Calculated properties

formula  space group  system  method  remark  top zone-centre optical mode [cm^-1]  experiment
AgPS  Pnma  -  DFT (r2SCAN)  without LO-TO splitting  521  -
InScCu2O2Te2  P4mm  at p = 15 GPa  DFT-PBEsol  without LO-TO splitting  565  -
SnGeS4  I-4  (100) in-plane biaxial strain of +4.5%, no out-of-plane cell relaxation  DFT (LDA)  without LO-TO splitting  373  -
S  P3221  +1.5% uniaxial strain along [0001]  HSE06+D3  without LO-TO splitting  520  unstrained S (orthorhombic (rhombic), Fddd): highest zone-centre phonon 477 cm⁻¹ (100 K, Raman-active Ag internal mode, Raman scattering)
Mg5PdSn  P4/mmm  -  DFT-PBEsol  without LO-TO splitting  293  -
post-perovskite calcium tin oxide  -  -  r2SCAN+D3(BJ)-ATM  without LO-TO splitting  701  -
TaIr  Pnma  -  PET-OMat-S (machine-learned potential)  without LO-TO splitting  190  -
BaFeRhP2  I-4m2  under uniaxial strain of +0.5% in the [001] direction  PET-OMat-S (machine-learned potential)  without LO-TO splitting  384  -